DFT results

r2SCAN+rVV10 gives a neutral native iridium interstitial in magnesium iridium indium oxide (Mg2IrInO6) (space group R3) (supercell of 40 atoms) (remark: not the ground state) a M_tot per cell of 3 μ_B and a largest local spin magnetic moment μ_spin of 0.697 μ_B. r2SCAN gives a (001)-oriented AlSiP3 surface (space group Pnma) (t_film = 12.1 Å) an IP of 5.33 eV. TASK gives a 2D form of SnAt2 (space group P63mc) (1L) a calculated energy gap of 2.63 eV. PBEsol predicts that Cr substituting for Si in Cu2ZnSiS4 (space group Pmn21) (1 in 4) has a M_tot per cell of 2 μ_B and a largest local spin magnetic moment μ_spin of 1.880 μ_B. r2SCAN gives a (010)-oriented scandium orthovanadate surface (space group P2/c) (t_film = 15.6 Å) a mean NN distance of 1.806 Å, a film thickness measured between the outermost atomic centers of 14.86 Å and a shortest interatomic contact of 1.678 Å. PBEsol predicts that tin lead oxide (SnPb5O8) (space group P2/m) has an enthalpy of formation of -1.24 eV per atom. HSE06 predicts that a titanium-on-aluminum substitution (next to 6 Al and 6 Co) in Co2Al5 intermetallic (space group P63/mmc) (on 1 of 20 sublattice sites) has an energy of substitution of 0.20 eV. HSE06 gives Ni substituting for Pt (4-fold site) in Y2Pt3CuGe4 (space group C222) (1 in 9) an electronic density of states near the Fermi level (within about 0.4 eV) of 0.329 states/eV per atom. PBEsol predicts that copper silicide (Cu3Si2) (space group R-3m) has a V/N of 12.2 A^3/atom. r2SCAN gives a phosphorus-on-antimony substitution in lutetium gold antimonide (Lu3Au3Sb4) (space group I-43d) (on 1 of 16 sublattice sites) an energy of substitution of 0.23 eV. optB88-vdW predicts that a selenium-on-nitrogen substitution in Al6C3N2 (space group R-3m) (on 1 of 8 sublattice sites) (remark: doubtful: it includes the strain energy of another functional's geometry) has an energy of substitution of 3.56 eV. HSEsol predicts that a lead-on-indium substitution in SrNi4In2 intermetallic (space group I4/mcm) (on 1 of 8 sublattice sites) has an electronic density of states near the Fermi level (within about 0.4 eV) of 0.547 states/eV per atom.